RuO4 on clean NiSi(010) (Pnma setting, b the shortest axis), 0.89 intact molecules per nm² by vdW-DF2 (remark: may include a relaxation of the slab itself; partly dissociated, with a bond stretched by over 18%; the thin slab distorts; the surface is metastable, as it has a lower form; at best metastable, as a reacted form is lower in r2SCAN+rVV10) → shortest O(adsorbate)-Si(surface) bond length 1.62 angstrom
atomic O adsorbed on α-quartz SiO2(0001) with 9.7 geminal silanols per nm², surface coverage 0.70 /nm² by r2SCAN+rVV10 (remark: at best metastable, as a reacted form is lower in r2SCAN+rVV10; a bond of the surface opens) → shortest O(adsorbate)-Si(surface) bond length 1.67 angstrom, d(O_ads–O_surf), shortest 1.49 angstrom
SiH2OH adsorbed on Si-terminated hexagonal MoSi2(10-11) by rev-vdW-DF2 (remark: the surface itself rearranges; some starts fell apart, so it may be short-lived) → shortest adsorbate-to-substrate O–Si bond distance 1.85 angstrom, shortest adsorbate-to-substrate Si–Mo bond distance 2.47 angstrom, shortest Si_ads–Si_surf distance 2.65 angstrom, shortest adsorbate-to-substrate H–Mo bond distance 1.92 angstrom, intra-adsorbate O–H bond length 0.99 angstrom, intra-adsorbate O–Si bond length 1.86 angstrom
Hacac adsorbed on Si-terminated MnP-type RhSi(011) (axes b < a < c), Hacac: acetylacetone (enol) by rev-vdW-DF2 → shortest adsorbate-to-substrate O–Si bond distance 1.71 angstrom, shortest adsorbate-to-substrate C–Si bond distance 1.97 angstrom, maximum C-C bond length within the adsorbate 1.52 angstrom, d_max(C-O) within the adsorbate 1.43 angstrom
MeOH adsorbed on bare Si(100), with buckled dimers (p(2×2)), 0.85 intact molecules per nm² by r2SCAN+rVV10 → shortest O(adsorbate)-Si(surface) bond length 1.90 angstrom, largest change in C-O bond length on adsorption 0.045 angstrom, largest change in O-H bond length on adsorption 0.011 angstrom, largest change in C-H bond length on adsorption -0.008 angstrom
CH3C(O)CHC(CH2)O surface species on a NiSi2(111) slab with silicon termination by rev-vdW-DF2 → shortest adsorbate-to-substrate O–Si bond distance 1.68 angstrom, maximum C-C bond length within the adsorbate 1.50 angstrom, d_max(C-O) within the adsorbate 1.39 angstrom
atomic O adsorbed on Si0.5Ge0.5(100)-(2×1), with one H on each dimer atom, coverage 0.82 per nm² by r2SCAN+rVV10 (remark: one random arrangement of the alloy; a bond of the surface opens) → shortest O(adsorbate)-Si(surface) bond length 1.64 angstrom
atomic O adsorbed on Si-terminated CoSi2(111) precovered with 5.4 SiCl per nm², 1.12 nm² cell by rev-vdW-DF2 → shortest adsorbate-to-substrate O–Si bond distance 1.61 angstrom, shortest adsorbate-to-substrate O–Co bond distance 2.01 angstrom
OH adsorbed on Ru/Si-terminated CsCl-type RuSi(110) by rev-vdW-DF2 → shortest adsorbate-to-substrate O–Si bond distance 1.68 angstrom, intra-adsorbate O–H bond length 0.97 angstrom
CO2(ads) on Si-terminated WSi2(112), tetragonal phase by rev-vdW-DF2 → shortest adsorbate-to-substrate O–Si bond distance 1.80 angstrom, shortest adsorbate-to-substrate C–W bond distance 2.14 angstrom, shortest adsorbate-to-substrate C–Si bond distance 2.33 angstrom, d_max(O-C) within the adsorbate 1.34 angstrom
SiCl2OCH3 surface species on a TaSi2(10-12) slab with silicon termination by rev-vdW-DF2 → shortest adsorbate-to-substrate O–Si bond distance 1.81 angstrom, shortest adsorbate-to-substrate Si–Ta bond distance 2.60 angstrom, shortest Si_ads–Si_surf distance 2.68 angstrom, intra-adsorbate C–H bond length 1.10 angstrom, intra-adsorbate C–O bond length 1.46 angstrom, intra-adsorbate O–Si bond length 1.83 angstrom
atomic O adsorbed on 4H-SiC(000-1), with one H on each top C atom, coverage 1.02 per nm² by r2SCAN+rVV10 (remark: at best metastable, as a reacted form is lower in r2SCAN+rVV10; a bond of the surface opens) → shortest O(adsorbate)-Si(surface) bond length 1.65 angstrom, shortest O(adsorbate)-C(surface) bond length 1.41 angstrom